DFT results

At the r2SCAN level, Be3Ni [Immm, No. 71] shows a mass density of 4.28 g/cm3, an energy above the convex hull of competing phases of 4 meV per atom, a cohesive energy of 4.31 eV atom⁻¹ and a DOS at EF of 0.21 per eV per atom.